Simulation summary

r2SCAN gives Mg3Zn2O5 (space group R-3m) (-1.6% biaxial strain parallel to (0001)) a lattice strain perpendicular to the (0001) planes of 0.872 %.